Calculated properties

* Pd$_3$Pt$_3$ScY$_5$ (Imm2, no. 44): HISS near-Fermi-level density of states (DOS, window half-width ≈ 0.4 eV) 0.468 states/eV per atom
* Ru$_4$W (I4/m, no. 87), on the lattice of WAl4: PBEsol near-Fermi-level density of states (DOS, window half-width ≈ 0.2 eV) 1.218 states/eV per atom, C11 166.9 GPa, C12 -56.26 GPa, C13 267.9 GPa, C33 326.9 GPa, C44 167.5 GPa